Calculated properties

Crystal; Space group; System; Functional; Remark; Result
ordered Hg0.125Cd0.875Te; F-43m, #216; native cadmium interstitial (Cd_i), under the most favorable growth conditions for the defect; r²SCAN+rVV10 with HSE06 band edges; further charges may be stable; "charge-state +2 formation energy (EF at the VB maximum) -0.09 eV; charge-state +1 formation energy (EF at the VB maximum) 1.15 eV; charge-state 0 formation energy (EF at the VB maximum) 2.41 eV"
ordered In0.5Al0.5Sb; R3m, #160; tin-for-indium substitution (SnIn), under the most favorable growth conditions for the defect; r²SCAN+rVV10 with HSE06 band edges; further charges may be stable; "charge-state +1 formation energy (EF at the VB maximum) -0.23 eV; charge-state -1 formation energy (EF at the VB maximum) 2.01 eV; charge-state -2 formation energy (EF at the VB maximum) 3.88 eV"
K3PaSn2S6; C2/m, #12; indium-for-tin substitution (InSn), under the most favorable growth conditions for the defect; r²SCAN+rVV10 with HSE06 band edges; -; "charge-state +1 formation energy (EF at the VB maximum) -0.22 eV; charge-state 0 formation energy (EF at the VB maximum) 0.77 eV; charge-state -1 formation energy (EF at the VB maximum) 1.79 eV"
Ag2SnSe3; Imm2, #44; selenium-on-tin antisite defect (SeSn), under the most favorable growth conditions for the defect; r²SCAN+rVV10 with HSE06 band edges; -; "charge-state 0 formation energy (EF at the VB maximum) 0.90 eV; charge-state -1 formation energy (EF at the VB maximum) 1.47 eV; charge-state -2 formation energy (EF at the VB maximum) 2.09 eV"